With r2SCAN+rVV10, we obtain for P6$_3$/mmc Pt$_2$Si$_3$(0001) on Fm-3m mercuric fluoride (111) a shortest distance across of 1.65 Å and an interface dipole of -1.50 eV.